When gaseous GaH3(PMe3) (name: trihydrido(trimethylphosphine)gallium) is calculated with ωB97M-V//ωB97X-D3(BJ), the P 3p share of the orbital emptied by vertical ionization is 43 %, the H 1s share of the orbital emptied by vertical ionization is 21 %, the Ga 4p share of the orbital emptied by vertical ionization is 14 %, the C 2p share of the orbital emptied by vertical ionization is 10 %, the P 3s share of the orbital emptied by vertical ionization is 6 % and the root-mean-square radius of the orbital emptied by vertical ionization is 2.0 Å. We ran ωB97M-V//ωB97X-D3(BJ) on gaseous TaF5(PMe3) (name: pentafluoro(trimethylphosphine)tantalum) and found that its P 3p share of the orbital emptied by vertical ionization is 48 %, its F 2p share of the orbital emptied by vertical ionization is 13 %, its C 2p share of the orbital emptied by vertical ionization is 11 %, its H 1s share of the orbital emptied by vertical ionization is 9 %, its Ta 5d share of the orbital emptied by vertical ionization is 7 % and its P 3s share of the orbital emptied by vertical ionization is 6 %. When gaseous PH3 (name: phosphine) is calculated with ωB97M-V//ωB97X-D3(BJ), the P 3p share of the orbital emptied by vertical ionization is 75 %, the P 3s share of the orbital emptied by vertical ionization is 16 %, the H 1s share of the orbital emptied by vertical ionization is 8 % and the root-mean-square radius of the orbital emptied by vertical ionization is 1.4 Å. We ran ωB97M-V//ωB97X-D3(BJ) on gaseous PH(OMe) (name: hydrido(methoxo)phosphorus) and found that its P 3p share of the orbital emptied by vertical ionization is 81 %, its O 2p share of the orbital emptied by vertical ionization is 17 % and its root-mean-square radius of the orbital emptied by vertical ionization is 1.5 Å.